Crystal & Space group & System & Functional & Remark & Result \\
\hline
Ga$_3$Co & #136 & (100) facet, 6.2-Å-thick slab & MS2 & - & density of states within about 0.2 eV of the Fermi level 0.635 states/eV per atom \\
Ir$_2$RuW$_3$ & #123 & - & hybrid DFT (HSE06) & - & density of states within about 0.2 eV of the Fermi level 0.487 states/eV per atom \\
RuNiBaGe$_2$ & #119 & (100) facet, 8.1-Å-thick slab & HSE03 & - & density of states within about 0.2 eV of the Fermi level 0.390 states/eV per atom \\
GaIn$_3$As$_2$Sb$_2$ & #12 & (100) facet, 20.1-Å-thick slab & DFT (r2SCAN) & - & density of states within about 0.2 eV of the Fermi level 0.481 states/eV per atom \\
SnHfSc & - & slab model of the (100) surface, ~8 Å slab cut parallel to {110} of the tetragonal parent structure, with Ti occupying the outermost Sc sites & DFT (PBEsol) & - & density of states within about 0.2 eV of the Fermi level 1.027 states/eV per atom; spin polarisation near the Fermi level 20.91 %; largest spin moment on one atom 0.869 μB \\
Cr$_3$V$_3$Ge$_2$ & #155 & - & DFT (LDA) & - & density of states within about 0.2 eV of the Fermi level 0.492 states/eV per atom \\
ZnMg$_4$Sr$_5$ & #123 & (101) facet, 8.0-Å-thick slab & DFT (r2SCAN) & doubtful & density of states within about 0.2 eV of the Fermi level 1.202 states/eV per atom \\
Au$_3$Ba$_4$ & - & slab model of the (10-11) surface, t ≈ 9 Å, outermost Ba atoms replaced with Sr & hybrid DFT (HSE06) & - & density of states within about 0.2 eV of the Fermi level 0.829 states/eV per atom \\